DFT results

crystal & space group & system & method & remark & result \\
\hline
acac(ads) + N$_{2}$H$_{4}$(ads) → Hacac(ads) + NH$_{2}$NH(ads) on Ir(111) & - & Hacac: acetylacetone (enol), acac: acetylacetonate & r2SCAN+rVV10//rev-vdW-DF2 & not checked against measurements & surface reaction energy ΔE, each adsorbate in its own cell -0.28 eV \\
gas-phase reaction HfCpCl3 + Si(NH2)(OSiH3)3 → Hf(NH2)CpCl2 + SiCl(OSiH3)3 & - & second reactant: a molecular model of an amino group on oxide; surface modeled: silicon oxynitride & transition-state theory with Eckart tunneling on ωB97M-V//ωB97X-D3(BJ) & not checked against measurements; another of the model's groups binds in the highest saddle, which may lie too low & log10(k$_{∞}$/k$_{coll}$) at 100 °C -13.4; log10(k$_{∞}$/k$_{coll}$) at 200 °C -12.7; log10(k$_{∞}$/k$_{coll}$) at 300 °C -12.2; log10(k$_{∞}$/k$_{coll}$) at 400 °C -11.8 \\
decomposition of adsorbed Al(C$_{2}$H$_{5}$)Cl to adsorbed AlCl and adsorbed C$_{2}$H$_{5}$ on Al/Sc-terminated Al$_{3}$Sc(111) & - & - & harmonic transition-state theory on RPBE//rev-vdW-DF2 & - & log10 of the forward rate constant in s⁻¹ at 200 °C -1.0; log10 of the forward rate constant in s⁻¹ at 300 °C 1.2; log10 of the forward rate constant in s⁻¹ at 400 °C 2.8; log10(k$_{rev}$/s⁻¹) at 300 °C, per site at unit coverages 5.2 \\
TaC & Fm-3m & B trapped at a vacancy of Ta, B next to 3 C, including the vacancy's formation, B taken from α-rhombohedral B, removed Ta referred to the pure element & RPBE on rescaled r2SCAN geometries & not checked against measurements & dissolution energy neglecting zero-point vibrations 3.99 eV \\
TiN(111) with a complete O monolayer at the would-be N positions and 1/3 ML of H bound to O & - & surface Ti atom (bonded to 3 O, and to O of the adsorbate; 0.7 Å above the adsorbate-free surface's top heavy atom) beside reacted N2O (split into N2 (with no bond to the surface) and O (on Ti)), at a coverage of 1.08/nm² & r2SCAN ΔSCF on r2SCAN+rVV10 geometries & its lab check passed, but had no case like this; an idealized termination; other products may be lower & ΔBE(Ti 2p3/2) vs. the substrate peak 0.83 eV; Ti 2p3/2 BE shift from the substrate line (initial-state part only) -0.37 eV; core-hole screening contribution to the Ti 2p3/2 BE shift relative to the substrate signal 1.20 eV \\
β-silicon nitride & - & P–B complex (PSi–BSi), charge 0, C1 symmetry, local vibrational mode: the 3rd highest of 6, mostly of atoms other than the defect's P and B, in a phonon gap & PBEsol at r2SCAN's lattice & its lab check passed, but had no case like this & wave number within the harmonic approximation 806 cm^-1 \\
the aqueous cleavage of the Si-Si bond of SiF-Si across the dimer of a nine-atom cage cut from Si(100) and capped with H (a cluster model of silicon) by water & - & 3 further explicit waters, in pure water, direct path with no adduct & B3LYP-D4/C-PCM & this method missed its lab check; a lower path may exist & Gibbs free energy increase at 25 °C between the two points that define the ωB97M-V barrier 97.9 kJ/mol \\
dissociative electron attachment to gas-phase Mo(CO)(PF$_{3}$) producing Mo(CO)⁻ and PF$_{3}$ & - & - & PBE0-D3(BJ)//ωB97X-D3(BJ) & not checked against measurements; a ground state's spin is unsure & thermochemical threshold at 0 K 0.82 eV \\
dissociation of adsorbed HN(CH$_{3}$)$_{2}$ into N(CH$_{3}$)$_{2}$* and H* on Si-terminated C54 TiSi$_{2}$(111) & - & - & rev-vdW-DF2 & this method missed its lab check & forward barrier E$_{a}$,fwd, referenced to the adsorbed reactant 0.91 eV; apparent activation barrier, referenced to the gas-phase reactant -0.07 eV \\
bare Cu(111) & - & reaction [C2H3O2]* + MoO2Cl2 → Cl* + [C2H3O2]MoO2Cl* at a full inhibitor layer of acetic acid (bound by AcOH → C2H3O2* + ½ H2; 6.7 per nm²), 1.48 nm² cell & rev-vdW-DF2//r2SCAN+rVV10 & not checked against measurements & adsorbed-product state energy with respect to the isolated reactants -0.37 eV \\
gas-phase EI fragmentation pathway AsF$_{4}$ + e⁻ → AsF$_{3}$ + F⁺ + 2e⁻ & - & - & r2SCAN-D4//ωB97X-D3(BJ) & not checked against measurements & thermochemical threshold at 0 K 19.24 eV \\
HCl adsorbed on aminated monoclinic HfO2(001), with 3.8 bridging NH2 and 3.8 bridging OH per nm² & - & coverage 0.95 per nm², intact & RPBE-D3//r2SCAN+rVV10 & not checked against measurements; the surface is metastable, as it has a lower form; at best metastable, as a reacted form is lower in r2SCAN+rVV10 & E$_{ad}$ (negative values indicate attraction to the surface) -0.37 eV \\
monoclinic ZrO2 & P21/c & F on O's site, charge 0, spin 1/2, on the O site with 3 Zr at a mean 2.09 Å, about C1 symmetry, nucleus: Zr with 6 O at 2.09 to 2.29 Å and 1 F at 2.22 Å, with the most spin & DD-PBE0 on HSE06 geometries & hardly checked against measurements for such a metal; the orbital term is left out, and may be large; the isotropic part lacks core polarization & b(⁹¹Zr) (axial hf coupling, A∥ = a + 2b) -10.6 MHz \\
rocksalt-structured AlN with 4.17% of its cation sites taken by Mg and 4.17% by Si & - & zero external stress, random alloy modelled by one Al$_{44}$Mg$_{2}$Si$_{2}$N$_{48}$ SQS & r2SCAN+rVV10 & - & effective coordination number around N 5.9; mean bond length at N sites 2.016 Å \\
anatase (titania) & - & N incorporated on the O sublattice (NO), C2v-symmetric defect, net charge -1 & RPBE at r2SCAN's lattice & - & mean N–Ti distance (defect N to 3 Ti neighbours) 1.890 Å \\
gaseous Se(vinyl)Cl & - & - & PBE0-D3(BJ) & - & dipole moment of the molecule, μ 1.62 D; HOMO energy, E$_{HOMO}$ -6.51 eV; computed HOMO–LUMO gap 4.37 eV; ZPVE 114.2 kJ/mol; molar entropy under standard conditions of pressure, 298 K 318 J/(mol K); harmonic wavenumber of the most intense infrared absorption 1664 cm^-1 \\
amorphous InGaZnO4 of low density (4.75 g/cm³) & - & Ga atom (bonded to 4 O; 3.23 Å from the defect) at an O vacancy holding two H (charge 0; as two H on metals; the missing O was bonded to 2 In, 1 Ga and 1 Zn; nearest metals In at 2.0 Å, Ga at 2.3 Å, In at 2.5 Å, Zn at 2.5 Å and Zn at 3.4 Å) & DFT (r2SCAN) & such values missed their lab check; a learned potential made the glass & nuclear quadrupole coupling constant C_Q of ⁷¹Ga 21.2 MHz; asymmetry parameter η of the electric field gradient tensor 0.66 \\
silicon carbide & P6$_{3}$mc & vanadium replacing silicon at the carbon-core 90° Shockley partial basal dislocation, 4H polytype, Burgers vector 1/3⟨1-100⟩, line along ⟨11-20⟩, glide plane (0001), core structure: glide set, with the double-period reconstruction, one defect per 12.3 Å of line & dielectric-dependent r2SCAN hybrid on r2SCAN geometries & the same calculation in r2SCAN missed its lab check in Si & E$_{b}$ to the dislocation (q = 0, E$_{b}$ > 0 attractive) 0.90 eV \\
the transition state of the gas-phase oxygen transfer MoO2Cl2 + CO → MoOCl2 + CO2 & - & triplet path & ωB97X-D3(BJ) & - & length of the breaking Mo–O bond 1.94 Å; breaking-bond Mo-O MBO 0.82; C-O distance (forming bond) 1.89 Å; Mayer bond order of the forming C-O bond 0.30 \\
clean Ru(0001) surface & - & reaction Ru(C6H6)(chd) → C12H13Ru* + H* (by C-H scission; Ru(C6H6)(chd) = (benzene)(1,3-cyclohexadiene)ruthenium), surface cell area 1.01 nm² & rev-vdW-DF2//r2SCAN+rVV10 & r2SCAN+rVV10 missed its lab check on barriers; crowded by its periodic images; the adsorbed molecule has a nearly broken bond & surface reaction barrier starting from the adsorbed state 0.81 eV \\
CO* on the Mo/N-terminated β-Mo$_{2}$N(001) surface & - & - & detailed balance with unit sticking on rev-vdW-DF2 & this method missed its lab check on binding energies & log10 of the thermal desorption rate constant k$_{des}$ in s⁻¹ at 200 °C -4.9; log10 of the thermal desorption rate constant k$_{des}$ in s⁻¹ at 300 °C -1.2; log10 of the thermal desorption rate constant k$_{des}$ in s⁻¹ at 400 °C 1.3 \\
elementary step SiF$_{3}$CH$_{3}$* + * → SiF$_{2}$CH$_{3}$* + F* on W(110) & - & - & RPBE//rev-vdW-DF2 & not checked against measurements & surface reaction energy ΔE, each adsorbate in its own cell -0.24 eV \\
the gas-phase reaction In(NH2)2(NMe2) → In(NH2)(NMe2) + NH2 & - & - & PBE0-D3(BJ) & not checked against measurements & bond dissociation enthalpy (BDE) at 298 K 281.9 kJ/mol; ΔS of reaction at T = 298 K and p = 1 bar 159 J/(mol K) \\
low quartz (silicon dioxide) & - & Pt incorporated on the Si sublattice (PtSi), charge-state-specific ground-state geometry & hybrid DFT (HSE06) & the spin is unsure; not checked against measurements & (+/0) charge transition level above the VBM 1.24 eV; pressure coefficient of the (+1/0) transition level relative to the valence band maximum 171 meV/GPa; pressure derivative of the (+1/0) level depth below the conduction-band minimum -66 meV/GPa \\